Ag2CuF6 [P21/c] by r²SCAN → energy above the hull (EAH) 19 meV/atom, cohesive energy (E_coh) 3.14 eV atom⁻¹, calculated density 5.35 g/cc